DFT results

Crystal & Space group & Case & Theory & Remark & Result \\
\hline
rhombohedral TaLi7O6 & R3 & Ge at the Li position (site 1 of 3), 1 of 14 replaced & DD-RSH-CAM & - & net spin moment of the cell 1 μB; largest spin moment on one atom 0.713 μB \\
tetragonal MoTa3 & I4/mmm & (100) slab, 11.5 Å thick layer & optB86b-vdW & doubtful: it includes the strain energy of another functional's geometry & surface energy 2.80 J/m² \\